Calculations on the Al1 B1 N2 (010) surface (Cm) (5.4 Å film) with PBEsol yield an electron affinity of 2.98 eV. With PBEsol, we obtain for the delafossite AgGaO$_{2}$ (11$\bar{2}$0) surface (R$\bar{3}$m) (4.5 Å film) an electron affinity of 4.43 eV. With SCAN, we obtain for a (110) film of GaSb (about 11 Å thick) an electron affinity of 4.18 eV. Calculations on the Cl1 Cs1 O3 (100) surface (Pmn2$_{1}$) (9.8 Å film) with r2SCAN yield an electron affinity of 0.75 eV. With PBEsol, we obtain for the Nb2 O5 (010) surface (Pmmn) (19.3 Å film) an electron affinity of 4.72 eV. When Nb2 O5 (phase not stated) is measured, the electron affinity is 4.25 eV. Calculations on a (001) slab of stishovite (SiO$_{2}$) (6.7 Å film) with PBEsol+D3 yield an electron affinity of 4.40 eV. In experiments on SiO2 (phase not stated), the electron affinity is 0.9 eV. Calculations on the Hf1 Se4 Zr1 (100) surface (I$\bar{4}$m2) (7.9 Å film) with HSE06 (remark: doubtful: the cell's symmetry or starting geometry may have kept it from a lower structure) yield an electron affinity of 4.79 eV. With PBEsol, we obtain for the Ge2 Sn1 (11$\bar{2}$0) surface (P$\bar{3}$m1) (8.4 Å film, hydrogen-capped) an electron affinity of 3.74 eV. With rSCAN, we obtain for the Al2 N1 P1 (11$\bar{2}$0) surface (R3m) (5.2 Å film) an electron affinity of 4.35 eV. Calculations on the (11-20) surface of KCaCO3F (P-6m2) (5.2 Å film) with PBE yield an electron affinity of 1.73 eV. With PBEsol, we obtain for the rocksalt MgS (001) surface (Fm$\bar{3}$m) (15.5 Å film) an electron affinity of 2.72 eV. Calculations on a two-dimensional (2D) nanosheet of Hf1 S4 Zr1 (P2/m) (2 layers) with optB88-vdW yield an electron affinity of 5.40 eV. Calculations on the Ge1 N4 Si2 (010) surface (P2$_{1}$/m) (4.4 Å film) with PBE yield an electron affinity of 5.16 eV. With rev-vdW-DF2, we obtain for a two-dimensional (2D) nanosheet of S3 Sb2 Sc2 Te3 (Cm) (2 layers) (remark: doubtful) an electron affinity of 4.52 eV. With HSE03, we obtain for the (100) surface of Sc3InN4 (I4/mmm) (11.3 Å film) an electron affinity of 2.30 eV. Calculations on the CuPt-ordered In$_{2}$AsSb (11$\bar{2}$0) surface (8.9 Å film) with PBE yield an electron affinity of 3.89 eV. Calculations on the Al1 As1 In2 P2 (010) surface (Imm2) (12.4 Å film) with HSE06 yield an electron affinity of 3.68 eV. With LDA, we obtain for the Al1 Ga2 P3 (11$\bar{2}$0) surface (P3m1) (5.7 Å film) an electron affinity of 5.36 eV. Calculations on a two-dimensional (2D) nanosheet of Al1 Ga2 In3 Se6 with r2SCAN (remark: doubtful) yield an electron affinity of 4.30 eV. Calculations on the Al2 S3 (10$\bar{1}$0) surface (R$\bar{3}$c) (5.2 Å film) with HSE06 yield an electron affinity of 3.40 eV. With PBE, we obtain for the Cd1 O2 Pd1 (110) surface (Pmna) (5.3 Å film) an electron affinity of 4.42 eV. Calculations on a two-dimensional (2D) nanosheet of Pt1 Se1 Te1 with PBEsol (remark: doubtful) yield an electron affinity of 3.85 eV. With LDA, we obtain for a sheet of GeBrI (P3m1) (2 layers) (remark: doubtful) an electron affinity of 3.84 eV. Calculations on a two-dimensional (2D) nanosheet of O1 Sn1 (Pmn2$_{1}$) (3 layers) with SCAN yield an electron affinity of 3.19 eV. Measurements on O1 Sn1 (P4/nmm) find an electron affinity of 3.8 eV (printed film about 4 nm thick, UPS).